Formula  System  Theory  Remark  Energy change on structural relaxation of the anion after vertical electron attachment [eV]
gaseous Rh(OMe)  name: methoxorhodium  ωB97M-V//ωB97X-D3(BJ)  a ground state's spin is unsure; spin-contaminated  -0.10
gaseous Ru(PH3)  name: (phosphine)ruthenium  ωB97M-V//ωB97X-D3(BJ)  a species has a lower, rearranged form; a ground state's spin is unsure; spin-contaminated  -0.03